{"compound": "anatase-phase TiO2 in which zirconium replaces 1 of the titanium atoms in 8 formula units", "system": "(001) film coherently strained by 0% in plane, P-42m, crystal frame of undistorted anatase with a ≤ b", "method": "DFT (PBEsol)", "remark": "the same calculation in r2SCAN+rVV10 missed its lab check; r2SCAN+rVV10 missed a lab check of how strain shifts anatase's soft mode", "frequency of the soft mode polarized along a [cm^-1]": 88, "frequency of the b-polarised soft phonon [cm^-1]": 88, "soft-mode wavenumber along c [cm^-1]": 294, "fraction of the a-axis ionic permittivity due to the soft mode": 0.36, "relative contribution of the soft mode to the lattice dielectric constant along b": 0.36, "soft-mode share of the c-axis lattice permittivity": 0.46}
{"compound": "gas-phase reaction Si(NMe2)3(OMe) → Si(NMe2)2(OMe) + NMe2", "method": "a collision-limit estimate on r2SCAN-D4//PBE0-D3(BJ)", "remark": "not checked against measurements", "log10 of an upper bound on the high-pressure rate constant in s⁻¹ at 200 °C": -21.1, "log10 of an upper bound on the high-pressure rate constant in s⁻¹ at 300 °C": -13.9, "log10 of an upper bound on the high-pressure rate constant in s⁻¹ at 400 °C": -8.8}